Q: What does r²SCAN molecular dynamics give for the recoil ejection of F from the surface of initially bare Si(100), with buckled dimers (p(2×2)), then modified (added F: 13.5 per nm²) (kick along the outward normal to the F atom, which has 1 F-Si bond to the surface and is outermost, 1.18 nm² cell at 0 K, one trajectory after a recoil of 7.563 eV)?
A: The maximum force opposing ejection of the F atom is 3.80 eV/Å, the height gained by the fluorine atom at the force maximum is 0.54 angstrom, the off-normal flight angle at the point of F escape is 35 deg, the in-plane kinetic energy of F on leaving the surface is 0.34 eV, the slab kinetic energy as the F atom clears the surface is 0.45 eV and the greatest atomic displacement in the substrate at the instant the recoiling F escapes is 0.58 angstrom.